Calculated properties

## Magnéli phase V9O17, (1-11) slab, O termination above 2 O and V
r²SCAN results
work function: 5.08 eV

## ferroelectric lithium tantalate (space group R3c, no. 161), Hf_Li center
HSE results
(+3/+2) level relative to the valence band maximum: 4.82 eV
(+3/+2) level's depth below the conduction band minimum: 0.59 eV

## trigonal dititanium carbide (space group R-3m, no. 166), (10-11) slab, Ti termination above C
r²SCAN results
specific surface energy: 2.62 J/m²

## 4H-silicon carbide (space group P63mc, no. 186), Ga_Si-Mg_Si complex
HSE results
pair binding energy (Fermi energy at the valence band edge, positive means attraction): 0.19 eV
pair binding energy (Fermi energy at mid-gap, positive means attraction): -0.71 eV
pair binding energy (Fermi energy at the conduction band edge, positive means attraction): -1.01 eV
pair binding energy (neutral pair from neutral constituents, positive means attraction): 0.51 eV

## tetragonal BaTiO3 (space group P4mm), Fe on Ba's site
HSE results
remark: By its imaginary polar vibration the perfect crystal would distort at 0 K, and these numbers are for the undistorted form
(+2/+1) level relative to the valence band maximum: 0.61 eV
(+2/+1) level's depth below the conduction band minimum: 2.74 eV
(+1/0) level relative to the valence band maximum: 1.75 eV
(+1/0) level's depth below the conduction band minimum: 1.60 eV

## monoclinic gallium oxide, N_O-Ti_Ga complex
PBE0 results
remark: N_O–Ti_Ga(+4) may not be converged
(+4/+2) level relative to the valence band maximum: 0.93 eV

## SrRhSi2 (space group P21/m), (10-1) surface, ending in Sr over Rh
r²SCAN results
isotropic surface stress f (tensile positive): 1.0 N/m

## Cu2ZnIn2S5 (space group Cm), Al on Zn's site, in the growth that favours it most
r2SCAN with HSE06 band edges results
formation energy for EF in the middle of the band gap: 0.19 eV

## monoclinic hafnium oxide, Si_Hf-N_i complex
HSE results
metastable (0/-1) level relative to the valence band maximum: 2.49 eV
metastable (0/-1) level's depth below the conduction band minimum: 3.20 eV
metastable (-1/-2) level relative to the valence band maximum: 4.97 eV
metastable (-1/-2) level's depth below the conduction band minimum: 0.72 eV

## triclinic Cs2In2(Te4O10)(TeO3)2 (space group P-1, no. 2), (012) slab, O termination above a half layer of Te and Cs, from the bulk band edges
HSE results
conduction band minimum below the vacuum level: 2.30 eV

## C40 titanium disilicide (space group P6222, no. 180), (10-11) slab, a half layer of Si termination above Si
r²SCAN results
work function: 4.64 eV
expt.: TiSi2 (Fddd): work function 3.95 eV

## SrAg2Ge2 (space group I4/mmm), (101) surface, ending in Ag over Ge
r²SCAN results
work function: 4.67 eV

## monoclinic K6Si2O7 (space group P21/c, no. 14), Ba_K center, Wyckoff 4e, x = 0.29, y = 0.53, z = 0.05
r2SCAN with HSE06 band edges results
(+1/0) level relative to the valence band maximum: 5.11 eV
(+1/0) level's depth below the conduction band minimum: 0.14 eV

## orthorhombic Ba2In (space group Pnma, no. 62), Ga in dilute solid solution
r²SCAN results
remark: it replaces In; with a chemical potential of -1.0 eV for the replaced atom
solution energy E_sol (elemental solute reference): -0.66 eV

## cubic lutetium gallium garnet (space group Ia-3d, no. 230), Ga_Lu center
r2SCAN with HSE06 band edges results
remark: further charges may be stable
ZPL of the conduction-band-to-defect transition (initial charge state +1): 4.21 eV
lattice reorganization energy λ (e⁻ capture, initial q = +1): 1.15 eV
mean phonon energy Eph for capture of an electron by the +1 charge state: 53 meV
Huang–Rhys factor S (lower bound, electron capture, q = +1): 21.8
classical barrier for nonradiative electron capture in the +1 charge state: 2.03 eV
emission peak energy for radiative electron capture in charge state +1: 3.06 eV

## tetragonal tin monoxide (space group P4/nmm, no. 129), Fe interstitial migration, +1 charge state, unpaired electrons: 3
r²SCAN results
migration energy in the (0 0 1) plane: 0.46 eV
upper limit of the migration energy for three-dimensional diffusion: 0.65 eV

## scheelite-type ScVO4 (space group I41/a), interstitial Sc
r2SCAN with HSE06 band edges results
N_unpaired (q = +3): 0.00
N_unpaired (q = +2): 1
N_unpaired (q = +1): 2
N_unpaired (q = 0): 3

## orthorhombic Nb2CoSi2 (space group Immm, no. 71), (112) slab, Si termination above Nb
r²SCAN results
work function: 4.47 eV

## rhombohedral ScSiSe3 (space group R-3, no. 148), Br_Se center
DD-RSH-CAM results
(+1/0) level relative to the valence band maximum: 2.26 eV
(+1/0) level's depth below the conduction band minimum: 0.11 eV

## monoclinic Ba2BiSbO6 (space group C2/m, no. 12), (31-1) slab, O termination above O and O
r²SCAN results
isotropic surface stress f (tensile positive): 0.3 N/m

## monoclinic Sr2PtIrO6 (space group C2/m, no. 12), (110) slab, Pt termination above O
r²SCAN results
work function: 4.69 eV

## tetragonal Ag2MgSnS4 (space group I-4, no. 82), Vac_Sn× center, Sn-rich
r²SCAN results
ΔEf: 4.46 eV

## trigonal ordered Cd0.5Zn0.5Te (space group P3m1, no. 156), Te_Zn center
DD-RSH-CAM results
(+2/+1) level relative to the valence band maximum: 0.07 eV
(+2/+1) level's depth below the conduction band minimum: 2.07 eV
(+1/0) level relative to the valence band maximum: 0.41 eV
(+1/0) level's depth below the conduction band minimum: 1.73 eV
(0/-2) level relative to the valence band maximum: 1.37 eV
(0/-2) level's depth below the conduction band minimum: 0.76 eV

## monoclinic Rb2AgAs3Se6 (space group P21/c, no. 14), N_Se center, Wyckoff 4e, x = 0.22, y = 0.11, z = 0.92
r2SCAN+rVV10 with HSE06 band edges results
remark: further charges may be stable
N_unpaired (q = 0): 1
N_unpaired (q = -1): 0.00

## tetragonal calcium chloride, (101) slab, Cl termination above Ca, from the bulk band edges
r2SCAN+rVV10 results
conduction band minimum below the vacuum level: 1.89 eV

## Ca2Bi (space group I4/mmm), (101) surface, ending in Ca over Bi, from the bulk band edges
r2SCAN+rVV10 results
conduction band minimum below the vacuum level: 2.44 eV

## rhombohedral yttrium oxychloride, (0001) slab, Cl termination above Y, from the bulk band edges
r2SCAN+rVV10 results
conduction band minimum below the vacuum level: 3.48 eV

## Ca2Al2Hf2O9 (space group Pbcn), Si on Al's site
r2SCAN with HSE06 band edges results
(+1/0) level relative to the valence band maximum: 5.74 eV
(+1/0) level's depth below the conduction band minimum: 1.10 eV

## triclinic tungsten trioxide, S_O center, Wyck. 2i, x/a = 0.22, y/b = 0.03, z/c = 1.01
HSE results
remark: further charges may be stable
(+4/+2) level relative to the valence band maximum: 2.35 eV
(+4/+2) level's depth below the conduction band minimum: 0.62 eV
(+2/0) level relative to the valence band maximum: 2.47 eV
(+2/0) level's depth below the conduction band minimum: 0.50 eV

## tetragonal EuPd2P2 (space group I4/mmm, no. 139), (103) slab, Pd termination above P
r²SCAN results
isotropic surface stress f (tensile positive): 0.2 N/m

## orthorhombic calcium thiogallate (space group Fddd, no. 70), Ni_Ga center, 32h site at (0.12, 0.26, 0.75), under the most favorable growth conditions for the defect
r2SCAN with HSE06 band edges results
formation energy for EF in the middle of the band gap: 0.65 eV

## ScB12 (space group Fm-3m), (111) surface, ending in 3 B over Sc
r²SCAN results
work function: 5.17 eV